Within HSE06, CaHfSe3 (P63/mmc) is found to have a bandgap calculated with spin–orbit coupling (SOC) of 0.09 eV. BaRhAuSb2 (P4/nmm) was studied in HSE06, where its bandgap calculated with spin–orbit coupling (SOC) equals 0.00 eV. Ru2WSi (P4/mmm) was studied in r2SCAN, where its bandgap calculated with spin–orbit coupling (SOC) equals 0.00 eV. La6As3TeS2 (C2/m) was studied in r2SCAN+rVV10, where its bandgap calculated with spin–orbit coupling (SOC) equals 0.00 eV. Within r2SCAN, Sc₄Ir₃Zn (R3̄m) is found to have a bandgap calculated with spin–orbit coupling (SOC) of 0.00 eV. Within r2SCAN, TiPtAl (P6̄2m) is found to have a bandgap calculated with spin–orbit coupling (SOC) of 0.00 eV. Within r2SCAN, La5Pt2Au2 (Cmce) is found to have a bandgap calculated with spin–orbit coupling (SOC) of 0.00 eV. Cu₂GaTeSe₂ (Cc) was studied in HSE06, where its bandgap calculated with spin–orbit coupling (SOC) equals 0.00 eV. K4Tl3ScO8 (R-3m) was studied in r2SCAN, where its bandgap calculated with spin–orbit coupling (SOC) equals 1.43 eV. Within r2SCAN+rVV10, La2YScBi4 (P2/m) is found to have a bandgap calculated with spin–orbit coupling (SOC) of 0.00 eV. Cs₃RbK₄Cl₈ (R3̄m) was studied in HSE06, where its bandgap calculated with spin–orbit coupling (SOC) equals 6.28 eV. V₅B₂Sb (I4/mcm) was studied in r2SCAN, where its bandgap calculated with spin–orbit coupling (SOC) equals 0.00 eV. Within r2SCAN, BaSn2Ge2 (I4/mmm) is found to have a bandgap calculated with spin–orbit coupling (SOC) of 0.00 eV. Pt₃P₂ (C2/c) was studied in HSE06, where its bandgap calculated with spin–orbit coupling (SOC) equals 0.00 eV. Within r2SCAN, NiRh9Ir2 (P4/mmm) is found to have a bandgap calculated with spin–orbit coupling (SOC) of 0.00 eV. Th₂CF₂ (P3̄m1) was studied in HSE06, where its bandgap calculated with spin–orbit coupling (SOC) equals 0.00 eV. Within HSE06, La₅SbTe₅ (C2/m) is found to have a bandgap calculated with spin–orbit coupling (SOC) of 0.00 eV. Within r2SCAN, La₈RhIr₅ (I4̄) is found to have a bandgap calculated with spin–orbit coupling (SOC) of 0.00 eV. Within HSE06, Ba₃SrMg₂Te₂O₁₂ (R3m) is found to have a bandgap calculated with spin–orbit coupling (SOC) of 4.05 eV. GaSn₂ (R3̄m) was studied in r2SCAN, where its bandgap calculated with spin–orbit coupling (SOC) equals 0.00 eV. Hf6RuZn (I4/mmm) was studied in r2SCAN, where its bandgap calculated with spin–orbit coupling (SOC) equals 0.00 eV. Within r2SCAN, Hf₅AuZn₄ (P4/mmm) is found to have a bandgap calculated with spin–orbit coupling (SOC) of 0.00 eV. Mg₄RhIrSn₂ (P6̄m2) was studied in r2SCAN, where its bandgap calculated with spin–orbit coupling (SOC) equals 0.00 eV. Within r2SCAN, Zr₂MnIr₃Si₄ (P4̄m2) is found to have a bandgap calculated with spin–orbit coupling (SOC) of 0.00 eV.